First-principles data

At the DFT-HSE06 level, an ultrathin sheet of SeTeW (bilayer, one layer rotated by 180°, Te directly above W) (remark: doubtful) shows a CBM depth below vacuum of 4.43 eV. According to HSE06@PBE, AgF$_8$RbY$_2$ (space group P2$_1$/m) ((2+2) SL) has a theoretical band gap of 4.89 eV. At the DFT-PBE level, GdScO$_3$ (gadolinium scandate) (space group P3m1) ((1+1) SL) shows a direction-averaged hole mass m$_h$ (harmonic mean) of 1.044 m₀ and a maximum local spin moment of 6.766 Bohr magnetons. According to DFT-r2SCAN, Al$_4$As$_4$BiIn$_2$P (space group P3m1) ((2+2) SL) has an average DOS within approximately ±0.4 eV of the Fermi level of 0.125 states/eV per atom.